* LaCuH6 in R-3m: r²SCAN density 4.67 g/cm^3, cohesive energy Ec 2.83 eV/atom, DOS at EF 0.302 per eV per atom
* Ba2HfO4 in Pnma: r²SCAN net magnetization 0.00 Bohr magnetons per atom
* PdAl in P213: r²SCAN average interband ε2 from 800 to 2500 nm 32.7, average C_abs/V of a small sphere in water (λ = 700–1350 nm) 5.0 μm² per μm³, average C_abs/V of a small sphere in water (λ = 400–700 nm) 16.2 μm² per μm³
* SrPd2Bi2 in P21/m: r²SCAN+rVV10 density 9.50 g/cm^3, energy above the lowest-energy combination of other phases -15 meV per atom, cohesive energy Ec 3.82 eV/atom, DOS at EF 0.41 per eV per atom